Calculated properties

## silicon diselenide (space group P3_121, No. 152), -1% biaxial strain in the (0001) plane
PET-OMat-S+D3(BJ) (machine-learned potential) results
lowest optical phonon at the zone centre (negative if imaginary): 32.78 cm⁻¹

## BC2N (space group Pmm2), -1.5% biaxial strain in the (100) plane
PBE results
lowest optical phonon at the zone centre (negative if imaginary): 704.9 cm⁻¹
mean electronic relative permittivity: 5.678